{"compound": "Ta2Ti3C5", "space_group": "R-3m, No. 166", "system": "V_C^× (next to 6 Ti), 40-atom host supercell, chemical potentials taken from the elemental phases", "method": "PET-MAD-S 1.6 (machine-learned potential)", "defect formation energy [eV]": 1.07}
{"compound": "Al2Si2S3O3", "space_group": "P1, No. 1", "method": "r²SCAN+D4", "ΔE_f [eV/atom]": -1.86}
{"compound": "KAgOsCl6", "space_group": "P312, No. 149", "system": "Se_Cl, 1 out of 18", "method": "PET-OMat-S (machine-learned potential)", "ΔE_sub [eV]": 1.39}
{"compound": "LaRh2GaGe", "space_group": "I4mm, No. 107", "system": "Zn_Ga, 1 out of 5", "method": "r²SCAN+D3(BJ)-ATM+SOC", "N(E) within ~0.4 eV of E_F [states/eV per atom]": 0.475}
{"compound": "ScNb2O6", "space_group": "P21/c", "system": "(001) surface, 8.5 Å film", "method": "DFT (PBEsol)", "N(E) within ~0.2 eV of E_F [states/eV per atom]": 0.164}
{"compound": "Pd6BBi2", "space_group": "Fm-3m", "system": "(111) surface, 9.6 Å film", "method": "r2SCAN meta-GGA", "surface formation energy [J m-2]": 0.82}
{"compound": "Bi3GaO6 (001) surface", "space_group": "P2_1/c, No. 14", "system": "16.2 Å thick film", "method": "HSE06 hybrid DFT", "calculated minimum direct band gap [eV]": 3.069}
{"compound": "InAlSb2 (100) surface", "space_group": "P-4m2, No. 115", "system": "6.7 Å thick film", "method": "HSE06 hybrid DFT", "ionization energy [eV]": 5.04}
{"compound": "GdVO4 (100) surface", "space_group": "I4_1/amd, No. 141", "system": "3.6 Å thick film", "method": "r2SCAN meta-GGA", "magnetic moment per atom [μB per atom]": 1.17}
{"compound": "cuprite Cu2O (311) surface", "system": "6.4 Å thick film", "experimental value": "Cu2O (Pn-3m): ionisation energy = 5.15 eV (photoemission threshold)", "method": "HISS", "ionization energy [eV]": 5.84}
{"compound": "SbSe", "space_group": "C2/m, No. 12", "system": "2D slab, 3L", "method": "HSE06+D3(BJ)", "remark": "doubtful", "calculated minimum direct band gap [eV]": 0.205}
{"compound": "Mg3IrGa3Ge2 (10-10) surface", "space_group": "P-62m, No. 189", "system": "11.8 Å thick film", "method": "DFT (PBEsol)", "workfunction [eV]": 3.92}
{"compound": "GaBi2", "space_group": "I4/mmm", "system": "(110) surface, 13.2 Å film", "method": "HSE12s", "remark": "doubtful: it includes the strain energy of another functional's geometry", "surface formation energy [J m-2]": 0.30}
{"compound": "La3GeN", "space_group": "C2/m", "system": "neutral La vacancy (13-fold site), 30-atom cell", "method": "HSEsol", "N(E) within ~0.4 eV of E_F [states/eV per atom]": 0.492}
{"compound": "NaHgSe (010) surface", "space_group": "C2/m, No. 12", "system": "13.4 Å thick film", "method": "DFT (PBEsol)", "calculated minimum direct band gap [eV]": 1.412}
{"compound": "Ba3HfTiMnO9", "space_group": "P3m1, No. 156", "method": "LDA+U", "remark": "doubtful: it includes the strain energy of another functional's geometry", "Ba3Hf2MnO9–Ba3Ti2MnO9 mixing energy (P-3m1 endmembers as reference) [meV atom⁻¹]": -0.297}
{"compound": "BaMoSbO6", "space_group": "P312, No. 149", "system": "Ba_i^×, 27-atom host supercell, chemical potentials taken from the elemental phases", "method": "SCAN+rVV10", "remark": "doubtful: it includes the strain energy of another functional's geometry", "defect formation energy [eV]": 1.49}
{"compound": "Cd3Zn2Te3Se2", "space_group": "Cm, No. 8", "method": "GAM", "volume [Å³ per atom]": 32.7}
{"compound": "Ti2Co6B (111) surface", "space_group": "Fm-3m, No. 225", "system": "12.5 Å thick film", "method": "DFT (PBEsol)", "workfunction [eV]": 5.23}
{"compound": "RhAg8", "space_group": "I4/mmm, No. 139", "method": "vdW-DF2", "N(E) within ~0.2 eV of E_F [states/eV per atom]": 0.380}
{"compound": "Co3Cu4Al", "space_group": "P3m1, No. 156", "system": "Pt_Co (site 2 of 3), 16.7% Pt-doped", "method": "DFT (PBEsol)", "cell parameter a [Å]": 2.577, "c-axis lattice parameter [Å]": 16.44, "mean dopant-site bond length (CN = 12) [Å]": 2.615, "ΔV_atom/V_atom [%]": 3.613}
{"compound": "Pd4CuSn (010) surface", "space_group": "C2/m, No. 12", "system": "4.3 Å thick film", "method": "HSE06 hybrid DFT", "calculated energy band gap [eV]": 0.00}
{"compound": "In3Ga2AlSb6", "space_group": "Pm, No. 6", "system": "Si_Sb (next to 1 Ga and 3 In), 1 out of 12", "method": "HSE06 hybrid DFT", "calculated maximum bandgap in the neighbourhood of the Fermi energy [eV]": 0.642, "calculated energy gap between occupied and unoccupied states [eV]": 0.000}
{"compound": "MgAgSe2O6", "space_group": "C2/m, No. 12", "system": "Sb_Se, 1 out of 6", "method": "DFT (PBEsol)", "ΔE_sub [eV]": 0.24}
{"compound": "Si4C3Sn", "space_group": "Cm, No. 8", "method": "optB88-vdW", "N(E) within ~0.4 eV of E_F [states/eV per atom]": 0.116}
{"compound": "Hf4PtSe6Te4", "space_group": "P3m1, No. 156", "system": "Pt_Se^× (site 4 of 6), 45-atom host supercell, chemical potentials taken from the elemental phases", "method": "HSE06+D3(BJ)", "remark": "doubtful: it includes the strain energy of another functional's geometry", "defect formation energy [eV]": 2.30}
{"compound": "Ca3NiAl3Si2", "space_group": "P-62m", "system": "(10-10) surface, 17.7 Å film", "method": "SCAN+rVV10", "workfunction [eV]": 3.08}
{"compound": "cinnabar-type HgSe", "system": "Bi_Hg, 1 out of 12", "method": "HSE06 hybrid DFT", "remark": "doubtful: it includes the strain energy of another functional's geometry", "ΔE_sub [eV]": 0.98}
{"compound": "CsCrVCl6", "space_group": "P312, No. 149", "system": "v_Cl^×, 27-atom simulation cell", "method": "HISS", "calculated energy gap between occupied and unoccupied states [eV]": 2.491, "net magnetic moment of the simulation cell (spin only) [Bohr magnetons]": 19, "largest local spin magnetic moment μ_spin [Bohr magnetons]": 3.590}
{"compound": "Y4RuCu3 (110) surface", "space_group": "P4/mmm, No. 123", "system": "9.6 Å thick film", "method": "r2SCAN meta-GGA", "N(E) within ~0.2 eV of E_F [states/eV per atom]": 0.802}
{"compound": "Mg3BN3", "space_group": "P4/mmm, No. 123", "method": "HISS", "calculated minimum direct band gap [eV]": 2.180}
{"compound": "Pt3Pd3S11Cl", "space_group": "Cm, No. 8", "system": "small pair separation", "method": "r²SCAN+D3(BJ)", "energy change ΔE on forming the pair from isolated defects [eV]": 0.148}